DFT results

In experiments on SiO2 (P41212), a = 4.97, c = 6.93 Å (α-cristobalite, 298 K).
Q: What does DFT (LDA) give for α-cristobalite SiO2 (remark: doubtful)?
A: The length of lattice vector c is 6.876 angstrom.

Q: What does DFT (PBE) give for NiO (No. 139) (+2.4% biaxial strain in the (001) plane) (remark: not the ground state; doubtful)?
A: The length of lattice vector c is 4.110 angstrom.

Q: What does DFT (r2SCAN) give for silicon replacing arsenic (SiAs) in SrCu4As2 (No. 166) (dopant: Si, 12.5%) (remark: doubtful: two programs disagree under PBEsol)?
A: The length of lattice vector c is 23.70 angstrom.

Q: What does DFT (PBEsol) give for Zr3WO8 (No. 115) (remark: doubtful)?
A: The length of lattice vector c is 10.04 angstrom.

Q: What does DFT (PBEsol) give for As substituting for C in Ti3C2F (P-4m2) (1 in 8)?
A: The length of lattice vector c is 7.981 angstrom, the average distance from the impurity site to the 6 nearest atoms is 2.450 angstrom and the volume change per atom is 4.247 %.

Q: What does DFT (LDA) give for lead replacing gold (PbAu) in Ba2AgAuBi2 (No. 187) (1 of 4 replaced) (remark: doubtful)?
A: The length of lattice vector c is 9.078 angstrom.

Task: estimate the DFT (PBEsol) result for Ta substituting for Mo in ReMoO6 (P4mm) (1 in 4) (remark: doubtful).
Answer: length of lattice vector c 3.841 angstrom and volume change per atom 1.315 %

Task: estimate the DFT (PBE) result for cadmium replacing aluminum (CdAl) in ordered Sc0.5Al0.5N (No. 156) (dopant: Cd, 25%).
Answer: length of lattice vector c 4.395 angstrom, average distance from the impurity site to the 4 nearest atoms 2.366 angstrom and volume change per atom 0.677 %

Task: estimate the DFT (PBE) result for Si substituting for Ga (site 1 of 3) in Ga7Te10 (R32) (1 in 14).
Answer: length of lattice vector c 18.15 angstrom, average distance from the impurity site to the 4 nearest atoms 2.597 angstrom and volume change per atom -0.199 %

Task: estimate the DFT (PBE) result for Sn substituting for In in Al3In (R-3m) (under -1.5% of biaxial strain in the (111) plane, 25% Sn) (remark: doubtful: differences from other cells or methods may come from unequal k-meshes, smearings or other settings).
Answer: length of lattice vector c 7.592 angstrom, average distance from the impurity site to the 12 nearest atoms 3.011 angstrom and volume change per atom 1.741 %

Task: estimate the rev-vdW-DF2 result for Cl substituting for Se (site 3 of 10) in Hf2Sn2PtSe10 (P3m1) (10% Cl) (remark: doubtful).
Answer: length of lattice vector c 29.92 angstrom

Q: What does DFT (PBE) give for V substituting for Si (site 1 of 2) in ZrSi5N8 (I-4) (1 in 10)?
A: The length of lattice vector c is 6.666 angstrom, the average distance from the impurity site to the 4 nearest atoms is 1.901 angstrom and the volume change per atom is 0.953 %.

Task: estimate the DFT (PBEsol) result for selenium replacing antimony (SeSb) in KHgSb (No. 194) (dopant: Se, 12.5%) (remark: doubtful).
Answer: length of lattice vector c 9.882 angstrom

Q: What does DFT (PBEsol) give for sulfur replacing nitrogen (SN) in LaNiBN (No. 129) (dopant: S, 25%) (remark: doubtful)?
A: The length of lattice vector c is 7.395 angstrom.

Q: What does PBE+D3(BJ) give for ordered GaTe0.5Se0.5 (No. 8) (remark: doubtful)?
A: The length of lattice vector c is 5.293 angstrom and the mean interlayer spacing ⟨d⟩ is 5.090 angstrom.

Q: What does DFT (r2SCAN) give for gallium replacing carbon (GaC) in CSiO4 (No. 109) (dopant: Ga, 25%)?
A: The length of lattice vector c is 6.953 angstrom, the average distance from the impurity site to the 2 nearest atoms is 1.740 angstrom and the volume change per atom is 0.031 %.

Task: estimate the DFT (PBEsol) result for O substituting for N (site 1 of 2) in B3N2P (P3m1) (25% O).
Answer: length of lattice vector c 7.001 angstrom, average distance from the impurity site to the 4 nearest atoms 1.801 angstrom and volume change per atom -0.381 %

Task: estimate the rev-vdW-DF2 result for indium replacing molybdenum (InMo) (site 2 of 2) in ordered W0.25Mo0.75Te2 (No. 187) (1 of 9 replaced) (remark: doubtful).
Answer: length of lattice vector c 28.18 angstrom

Q: What does DFT (PBE) give for cadmium replacing cobalt (CdCo) in Li2Co3NbO8 (No. 166) (1 of 6 replaced)?
A: The length of lattice vector c is 14.42 angstrom, the average distance from the impurity site to the 6 nearest atoms is 2.268 angstrom and the volume change per atom is 6.580 %.

In experiments on RbO3Cl (R3m), a = 6.089, c = 8.174 Å.
Task: estimate the DFT (PBE) result for RbO3Cl (No. 160) (remark: doubtful).
Answer: length of lattice vector c 9.231 angstrom

Q: What does DFT (PBEsol) give for fluorine replacing oxygen (FO) in RbAuO (No. 139) (dopant: F, 25%)?
A: The length of lattice vector c is 5.736 angstrom, the average distance from the impurity site to the 2 nearest atoms is 2.614 angstrom and the volume change per atom is 3.306 %.

Q: What does DFT (PBEsol) give for chlorine replacing oxygen (ClO) (site 4 of 5) in ordered W0.75Mo0.25O3 (No. 38) (1 of 24 replaced) (remark: doubtful)?
A: The length of lattice vector c is 8.400 angstrom and the volume change per atom is 5.344 %.

Q: What does DFT (PBE) give for phosphorus replacing silicon (PSi) (next to 2 C) in Si3C (No. 115) (dopant: P, 16.7%)?
A: The length of lattice vector c is 4.864 angstrom, the average distance from the impurity site to the 2 nearest atoms is 1.985 angstrom and the volume change per atom is -0.605 %.

Q: What does DFT (PBEsol) give for Au2Cu (No. 164)?
A: The length of lattice vector c is 6.676 angstrom, the D_calc is 16.23 g/cm^3, the average nearest-neighbor distance is 2.666 angstrom and the minimum nearest-neighbour distance is 2.666 angstrom.

Q: What does DFT (PBEsol) give for tungsten replacing indium (WIn) in rhombohedral In2O3 (1 of 12 replaced) (remark: doubtful)?
A: The length of lattice vector c is 14.62 angstrom.

Task: estimate the PBE+D3(BJ) result for P substituting for Te in Mo2S2SeTe (P3m1) (1 in 4) (remark: doubtful).
Answer: length of lattice vector c 12.66 angstrom

Q: What does DFT (PBEsol) give for vanadium replacing titanium in BaSrTi2O6 (No. 107) (1 of 6 replaced) (remark: doubtful)?
A: The length of lattice vector c is 7.846 angstrom.

As measured, BN (P-6m2) has a = 2.504, c = 6.674 Å (α-BN, graphite type).
Q: What does rVV10 give for BN (P-6m2) (remark: doubtful)?
A: The length of lattice vector c is 6.575 angstrom.

Q: What does DFT (PBEsol) give for TiSn3S4Te4 (No. 160) (remark: doubtful)?
A: The length of lattice vector c is 18.59 angstrom.

Task: estimate the DFT (LDA) result for AuCuO (No. 67).
Answer: length of lattice vector c 4.173 angstrom

Task: estimate the r2SCAN+D3(BJ) result for lanthanum replacing yttrium (LaY) in YBr (No. 164) (dopant: La, 12.5%).
Answer: length of lattice vector c 10.03 angstrom

Q: What does DFT (PBE) give for TiV2MoO10 (No. 99) (remark: doubtful)?
A: The length of lattice vector c is 4.408 angstrom.